First-principles data

LDA run on ordered Ga₀.₅Al₀.₅P (P3m1) finished: arithmetic mean of the Voigt and Reuss shear moduli = 49.31 GPa, Young's modulus (Voigt–Reuss–Hill average) = 124.3 GPa, elastic stiffness constant C11 = 158.7 GPa, elastic stiffness constant C12 = 56.82 GPa, elastic stiffness constant C13 = 40.87 GPa
PBE run on ordered In₀.₅Ga₀.₅P (P4̄m2), on the lattice of InGaAs2 (remark: doubtful) finished: arithmetic mean of the Voigt and Reuss shear moduli = 32.17 GPa, Young's modulus (Voigt–Reuss–Hill average) = 71.77 GPa, elastic stiffness constant C11 = 78.22 GPa, elastic stiffness constant C12 = 1.55 GPa, elastic stiffness constant C13 = 13.63 GPa, elastic stiffness constant C33 = 65.74 GPa
rigid-ion Morse (force field) run on MgZnO2 (R-3m) finished: arithmetic mean of the Voigt and Reuss shear moduli = 106.8 GPa, Young's modulus (Voigt–Reuss–Hill average) = 267.1 GPa, relative total energy (Pmn21 phase taken as zero) = -122.7 meV/atom
MACE-MPA-0 (machine-learned potential) run on GaInSc₂O₆ (R3) finished: arithmetic mean of the Voigt and Reuss shear moduli = 72.60 GPa, Young's modulus (Voigt–Reuss–Hill average) = 190.2 GPa, elastic stiffness constant C11 = 281.7 GPa, elastic stiffness constant C12 = 138.5 GPa, elastic stiffness constant C13 = 104.0 GPa, elastic stiffness constant C33 = 249.8 GPa